TlInS2-III (P63/mmc), holes; HSE06 + spin-orbit coupling; highest power factor over relaxation time (300 K) 7.6 ×10¹⁰ W/(m K² s); highest power factor over relaxation time (600 K) 16 ×10¹⁰ W/(m K² s); highest power factor over relaxation time (900 K) 25 ×10¹⁰ W/(m K² s)
Ag2MgP2S6 (C2/c); r2SCAN+rVV10; highest phonon frequency 586 cm-1; highest longitudinal phonon frequency at gamma 585 cm-1; mean phonon frequency 248 cm-1; Debye temperature of the mean phonon frequency 476 K; widest phonon gap 91 cm-1; zero point energy 46.1 meV/atom
ZnZrNb2O8 (P2); DFT (r2SCAN); largest Pockels coefficient 3.22 pm/V; largest n3r 36.9 pm/V; largest n3r over the permittivity along the field 0.99 pm/V
ordered W0.75Mo0.25 (P4/mmm); PBEsol + spin-orbit coupling; superconducting temperature at other mu star (0.10) 0.00 K; superconducting temperature at other mu star (0.16) 0.00 K